a (11-20)-oriented ordered Cd0.75Hg0.25S0.5Se0.5 surface [R3m, #160] (film 10.5 angstroms in thickness) was studied in DFT-r2SCAN, where its surface formation energy equals 0.35 J m⁻².

Within DFT-HSE06, a (001)-oriented NbRuP surface [Pnma, #62] (film 7.1 angstroms in thickness) (remark: doubtful: it includes the strain energy of another functional's geometry) is found to have a surface formation energy of 2.96 J m⁻².

a (100)-oriented LaIrPtSi2 surface [P4/nmm, #129] (film 8.4 angstroms in thickness) was studied in DFT-PBEsol, where its surface formation energy equals 1.72 J m⁻².

a (110)-oriented Hf3SiC surface [Cmcm, #63] (film 9.7 angstroms in thickness) was studied in BEEF-vdW (remark: doubtful: it includes the strain energy of another functional's geometry), where its surface formation energy equals 2.56 J m⁻².